Computed values

| compound | symmetry | system | theory | remark | electron affinity [eV] | measured |
|---|---|---|---|---|---|---|
| AlInPAs | #156 | (11-20) surface, d_slab = 10.3 Å | PBE | - | 4.0 | - |
| gallium aluminum oxide (GaAlO3) | #148 | (0001) surface, d_slab = 8.8 Å | PBE | - | 2.8 | - |
| MoSTe | - | freestanding sheet | PBEsol | doubtful | 4.7 | - |
| SnGe2O6 | #15 | (001) surface, d_slab = 7.9 Å | PBEsol | - | 6.2 | - |
| Ge2N2O | #36 | (010) surface, d_slab = 5.8 Å | HSE06@PBE | - | 4.6 | - |
| BiSbTe3 | - | freestanding sheet | HSE06 | - | 4.2 | - |
| Hf2Zr2Se3S5 | - | sheet | HSE06@PBE | - | 4.8 | - |
| Mg2Sb2Se3S3 | - | freestanding sheet | PBE0@PBE | doubtful | 4.3 | - |
| ordered GaSe0.5S0.5 | #164 | freestanding sheet, 2 ML | LDA | - | 4.2 | - |
| Cd2HgSeTe2 | P3m1 | (11-20) surface, 6.7 Å film | r2SCAN | - | 3.8 | - |
| scandium aluminum antimonide (ScAlSb2) | #160 | (11-20) surface, d_slab = 8.9 Å | HSE06 | doubtful: the cells may differ in a second way, such as a distortion that only some of them made, so their differences needn't come from the stated change | 4.5 | - |
| indium gallium antimonide (In2GaSb3) | #119 | (100) surface, d_slab = 9.2 Å | r2SCAN | - | 4.1 | - |
| SiC | P-6m2 | sheet, 4 layers | LAK | doubtful | 3.2 | SiC (6H, P63mc): electron affinity = 3.8 eV |
| BiSb3Se3Te3 | - | neutral Se vacancy defect (next to 2 Bi and 4 Sb) in a sheet, 20-atom supercell | PBEsol+D3(BJ) | doubtful | 4.1 | - |
| ordered Mg0.8Zn0.2O | - | (100)-oriented film, ≈13-Å-thick layer, film plane {211} in the underlying cubic frame, outermost Mg exchanged for Ca | PBE+D3(BJ) | - | 2.5 | - |
| Al2GaAsSb2 | #44 | (010) surface, d_slab = 6.4 Å | r2SCAN | - | 4.8 | - |
| aluminum nitride | - | neutral N vacancy defect in a sheet, 32-atom supercell | HSE06+D3(BJ) | - | 2.3 | - |
| BAlAsSb | R3m | (11-20) surface, 5.8 Å film | r2SCAN | - | 4.2 | - |
| lithium copper sulfide (LiCuS2) | #58 | (100) surface, d_slab = 11.7 Å | PBEsol | - | 5.2 | - |
| WSSe | #8 | freestanding sheet, 1 monolayer | r2SCAN+D3(BJ) | doubtful | 3.7 | - |
| BiSbSeTe2 | #12 | freestanding sheet, 2 ML | PBE+D3(BJ) | - | 4.4 | - |
| InAl2Sb3 | Imm2 | (010) surface, 20.2 Å film | PBE+D3(BJ) | - | 4.0 | - |
| SnGeSi | #46 | (100) surface, H-passivated thin film, t = 8.2 Å | r2SCAN | - | 3.5 | - |
| BN | P-6m2 | sheet, 4 layers | HSE06 | doubtful | 0.9 | BN (cubic, F-43m): electron affinity = -0.3 eV |